Computed values

When δ-Ni2Al3 (P-3m1) ([11-20] axis strained by -3%, remaining dimensions unchanged) is calculated with MACE-MPA-0 (machine-learned potential), the wavenumber of the lowest-lying optical phonon at the Brillouin zone centre (negative if imaginary) is 188.8 cm⁻¹. We ran PET-OMAD-S (machine-learned potential) on Pd4TeSe7 (P3m1) and found that its heat of formation is -0.33 eV per atom. We ran HSE06 hybrid DFT on rhombohedral Al4CoIr2 (R-3m) and found that its calculated bandgap is 0.00 eV. We ran HSE06 hybrid DFT on rhombohedral ZnHf2N (R-3m) (-1.2% isotropic strain within the (0001) plane) and found that its atomic volume is 15.4 A^3/atom. When Ag2CdSiSe3Te (Cm) is calculated with SOGGA (remark: doubtful: the gap is so narrow that the bands may be inverted), the conduction-band effective mass is 0.06 m_e. We ran HSE06 hybrid DFT on hexagonal SnCoMg2 (P63/mmc) and found that its heat of formation is 0.05 eV per atom. We ran MS-PBEl on trigonal ZrCu2P2 (P-3m1) and found that its atomic volume is 15.4 A^3/atom. When monoclinic InLuF4 (C2/c) is calculated with DFT (PBEsol), the polycrystalline transverse sound velocity is 1.678 km s⁻¹ and the θD from elastic constants is 209.5 K. We ran rVV10 on trigonal SnTiZrS6 (P3m1) and found that its heat of formation is -1.19 eV per atom. We ran MACE-MPA-0 (machine-learned potential) on cubic CdPd7 (Fm-3m) (-1.2% [110] uniaxial strain) and found that its ΔE vs. the undeformed cell is 0.930 meV per atom and its σ_uniaxial (tensile > 0) is -1.603 GPa. When rhombohedral PtCo3GeSi3 (R3) is calculated with r2SCAN meta-GGA, the heat of formation is -0.29 eV per atom. When Na2RbRhCl6 (R3) is calculated with HSE06 hybrid DFT, the heat of formation is -1.52 eV per atom. When IrRhPt10 (I4/mmm) (at 3 GPa) is calculated with r2SCAN meta-GGA, the atomic volume is 14.9 A^3/atom. We ran HSE06 hybrid DFT on orthorhombic SnCaBaO4 (Cmcm) (constrained to the BaSrSnO4 lattice) and found that its calculated bandgap is 4.10 eV. We ran r2SCAN meta-GGA on rhombohedral Au3Na2KSbP (R3m) (-0.8% isotropic strain within the (0001) plane) and found that its calculated minimum direct band gap is 0.581 eV. When rhombohedral Al3Lu4N7 (R3m) is calculated with r2SCAN meta-GGA, the θD from elastic constants is 547.8 K. We ran PET-OMat-S (machine-learned potential) on rhombohedral ordered In0.2Al0.8Sb (R3m) and found that its heat of formation is -0.13 eV per atom. When monoclinic PbSnSSe (Cm) is calculated with r2SCAN meta-GGA, the heat of formation is -0.55 eV per atom. We ran r2SCAN meta-GGA on trigonal In2Ag2MgSr (P-3m1) (under +3% shear between [1-100] and [0001]) and found that its density of electronic states g(E) within roughly 0.2 eV on either side of the Fermi level is 0.395 states/eV per atom, its ΔE vs. the undeformed cell is 1.155 meV per atom and its tangential stress is 0.516 GPa. When 2H-MoTe2 (P63/mmc) (+0.75% [1-100] uniaxial strain) is calculated with HSE12s, the calculated bandgap is 1.00 eV. Measurements on unstrained MoTe2 (P63/mmc) find a band gap of 1.0 eV (indirect, bulk). We ran DFT-LDA on cubic SnAl3 (Pm-3m) and found that its calculated bandgap is 0.00 eV. We ran HISS+SOC on rhombohedral ZnGa2GeO6 (R3) and found that its conduction-band effective mass is 0.30 m_e. When orthorhombic Ru3CoY2P4 (C222) (-1% isotropic strain within the (001) plane) is calculated with r2SCAN meta-GGA, the atomic volume is 14.8 A^3/atom. When LaTaO4 (P4/nbm) is calculated with HSE06 hybrid DFT, the calculated density is 7.665 g/cm³, the avg. NN distance rNN is 1.979 Å, the lattice constant a is 5.650 Å, the lattice parameter c is 5.210 Å and the average distance from the La site to its 6 nearest neighbors is 2.502 Å.